Calculated properties

Within PBEsol ΔSCF on r2SCAN+rVV10 geometries, a surface Hf atom (bonded to 6 O, and to N of the adsorbate; 1.0 Å below the adsorbate-free surface's top heavy atom) beside reacted Hf(NMe2)4 (turned into C8H25HfN4 (with H from the slab, on Hf and O)) on OH-terminated m-HfO₂(001) (7.6 bridging OH nm⁻²) (at a coverage of 0.95/nm²) (remark: its lab check passed, but had no case like this; other products may be lower; less sure for a transition metal in a compound) is found to have a ΔEB(Hf 4f7/2) relative to the substrate line of 0.03 eV.